DFT results

HSE06 hybrid DFT run on Zr2IrPtSi2 [Pmn21], neutral Zr-on-Ir antisite, 24-atom cell finished: mean density of states in a window of roughly ±0.4 eV centred on E_F = 0.353 states/eV per atom
DFT (PBEsol) run on MnNiCu2 [I-4m2, tetragonal] (remark: without LO-TO splitting) finished: top zone-centre optical mode = 272 1/cm
PET-MAD-S 1.6 (machine-learned potential) run on Rb2WClI3Br2 [Cm, monoclinic] finished: Debye temperature (elastic) = 118.2 K
HSE06 hybrid DFT run on ZrIrP [Pnma, orthorhombic] finished: calculated VBM–CBM gap = 0.00 eV